Computed values

formula; space group; theory; result
rhombohedral MgMn4S8; No. 166; DFT-r2SCAN; "Mn 3d PDOS at E_F (states/eV/Mn atom) 0.10; S 3p PDOS at E_F (states/eV/S atom) 0.075"
HoAlGe; Cmcm; DFT-r2SCAN; "Ho 5d PDOS at E_F (states/eV/Ho atom) 0.35; Al 3p PDOS at E_F (states/eV/Al atom) 0.087; Ge 4s PDOS at E_F (states/eV/Ge atom) 0.017; Ge 4p PDOS at E_F (states/eV/Ge atom) 0.22"
cubic CuHfPdSc; No. 216; DFT-r2SCAN; "Sc 3d PDOS at E_F (states/eV/Sc atom) 0.72; Hf 5d PDOS at E_F (states/eV/Hf atom) 1.12; Pd 4d PDOS at E_F (states/eV/Pd atom) 0.20; Cu 3d PDOS at E_F (states/eV/Cu atom) 0.11"
tetragonal Cu5Sc4Y; No. 123; DFT-r2SCAN; "Y 4d PDOS at E_F (states/eV/Y atom) 0.72; Sc 3d PDOS at E_F (states/eV/Sc atom) 0.73; Cu 3d PDOS at E_F (states/eV/Cu atom) 0.094"